DFT results

crystal & space group & case & functional & remark & result \\
\hline
Sr₂Ni & No. 12 & (001) surface & DFT-r2SCAN & - & E_vac − E_F 2.47 eV \\
spinel AgIn₅S₈ & - & element: Ag, at: L & r²SCAN, harmonic & - & r2SCAN rms vibrational amplitude of Ag per Cartesian direction at 0 K 0.0486 Å; r2SCAN rms vibrational amplitude of Ag per Cartesian direction at 298 K 0.138 Å \\
TlSn2Te3 & P-3m1 & - & r²SCAN+rVV10 & - & plasma frequency along the a axis 3.36 eV; plasma frequency for light polarized along b 3.36 eV; unscreened plasma frequency along c 3.69 eV; ħω_p (largest principal component) 3.69 eV \\
CdBe₄Te₅ & No. 119 & (101) surface & r²SCAN+rVV10 & may be polar & surface formation energy 0.58 J/m² \\
CaMg₄Ag₂ & No. 139 & - & DFT-r2SCAN & - & magnetization M 0.00 Bohr magnetons per atom \\
SrIrIn₄ & No. 51 & - & DFT-r2SCAN & - & ω_p,mid/ω_p,max (principal values) 0.73; integrated solar absorptance A_sol of an optically flat surface 43 %; visible light transmission (VLT) at 10 nm film thickness 15 %; negative of the ratio of the real to the imaginary part of the permittivity at 633 nm 0.00; reflectivity at 633 nm 61 %; reflectivity difference ΔR between polarisations at λ = 633 nm 8 points \\
beta-tin & No. 141 & - & DFT-r2SCAN & - & ω_p,mid/ω_p,max (principal values) 1; integrated solar absorptance A_sol of an optically flat surface 17 %; visible light transmission (VLT) at 200 nm film thickness 0.00 %; negative of the ratio of the real to the imaginary part of the permittivity at 555 nm 1.76; reflectivity at 555 nm 85 %; reflectivity difference ΔR between polarisations at λ = 555 nm 7 points \\
Na₂Ti₁₂O₂₅ & No. 1 & - & GW (G₀W₀@r²SCAN) & - & theoretical E_gap 4.86 eV \\